DFT results

When the dilute limit of Ga doping in Y3Rh2Si3 (Cmcm, no. 63) is calculated with r2SCAN (remark: it replaces Si), the solution enthalpy at the solid solubility limit is 0.19 eV and the change in volume on solute incorporation is 3.1 Å³ per solute atom. We ran r²SCAN with HSE06 band edges on a zirconium atom occupying an yttrium lattice site in Y3CuGeSe7 (P63, no. 173) and found that its number of unpaired electrons (q = +1) is 0.00 and its number of unpaired electrons (q = 0) is 1.